First-principles data

With r²SCAN+D4, we obtain for I4 Si1 (I-43m, #217) a 50th-percentile optical transition energy of 7.306 eV. With TASK, we obtain for akimotoite (MgSiO3) (R-3) (+3% biaxial strain in the (11-20) plane, other dimensions held) a 50th-percentile optical transition energy of 15.81 eV. Calculations on Al1 B3 N3 P1 (P-6m2, #187) with rev-vdW-DF2 yield a 50th-percentile optical transition energy of 4.685 eV. Calculations on orthorhombic perovskite YScO3 (uniaxially strained by -3% along [001]) with PBEsol yield a 50th-percentile optical transition energy of 8.229 eV, a strain energy E_s of 7.578 meV per atom and a uniaxial tensile stress (negative in compression) of -6.285 GPa. Calculations on O10 Sr4 Zr3 (I4/mmm, #139) with PBEsol yield a 50th-percentile optical transition energy of 7.959 eV. Calculations on ordered Sn0.75Ge0.25O2 (Immm, #71) (-2.4% (001) biaxial strain) with r2SCAN yield a 50th-percentile optical transition energy of 10.60 eV and an avg. in-plane stress (+ = tension) of -16.37 GPa. Calculations on Mg2SiSe4 (P-3m1) with SOGGA yield a 50th-percentile optical transition energy of 5.506 eV. With MN15-L, we obtain for Hf1 Pt1 S3 Te1 (P3m1, #156) (+4.5% [0001] uniaxial strain, lateral dimensions fixed) a 50th-percentile optical transition energy of 3.279 eV. With SCAN+rVV10, we obtain for Ga1 O4 V1 (P2/c, #13) (lattice parameters set to GaTaO4 values) a 50th-percentile optical transition energy of 4.418 eV. With PBEsol, we obtain for Cu2ZnSiTe4 (Fmm2) a 50th-percentile optical transition energy of 3.107 eV. With mBJ, we obtain for CsKI2O6 (Pm) a 50th-percentile optical transition energy of 9.559 eV. Calculations on Cl3 Lu1 (Pmmn, #59) with optPBE-vdW yield a 50th-percentile optical transition energy of 8.463 eV. With PBE0, we obtain for Cd2 S2 Se1 Te1 Zn2 (Fmm2, #42) a 50th-percentile optical transition energy of 6.954 eV. Calculations on Ba2 In2 O5 (C2/m, #12) with r2SCAN yield a 50th-percentile optical transition energy of 8.282 eV. Calculations on ordered Ba0.25Sr0.75O2 (Pmm2, #25) (+3.38% [001]/[100] shear strain) with r2SCAN yield a 50th-percentile optical transition energy of 9.926 eV, a strain energy E_s of 2.370 meV per atom and a shear stress τ of 1.216 GPa. With OFR2, we obtain for Ruddlesden-Popper Ba2ZrO4 (I4/mmm) a 50th-percentile optical transition energy of 8.177 eV. With rev-vdW-DF2, we obtain for Al1 Ga3 S1 Se3 (P3m1, #156) a 50th-percentile optical transition energy of 4.672 eV. With G0W0+BSE, we obtain for Cl3 O1 P1 (Pmn2_1, #31) (at 1.5 gigapascals) a 50th-percentile optical transition energy of 13.04 eV. With SOGGA11, we obtain for Hf1 S8 Sn1 Ti1 Zr1 (P2/m, #10) a 50th-percentile optical transition energy of 3.717 eV. With r2SCAN, we obtain for stannite Cu2ZnGeS4 (I-42m, #121) (uniaxially strained by +2% along [001]) a 50th-percentile optical transition energy of 5.089 eV, a strain energy E_s of 1.309 meV per atom and a uniaxial tensile stress (negative in compression) of 1.294 GPa. With r²SCAN+D3(BJ), we obtain for downeyite (SeO2) (uniaxially strained by -1.2% along [100]) a 50th-percentile optical transition energy of 7.224 eV, a strain energy E_s of 0.223 meV per atom and a uniaxial tensile stress (negative in compression) of -0.288 GPa. Calculations on C1 I4 (I-42m, #121) with rVV10 yield a 50th-percentile optical transition energy of 4.150 eV. Calculations on Cd2ZnS2Se (I4mm) with r2SCAN yield a 50th-percentile optical transition energy of 4.740 eV. Calculations on CdMg3S4 (Pmm2) with PBEsol yield a 50th-percentile optical transition energy of 6.433 eV.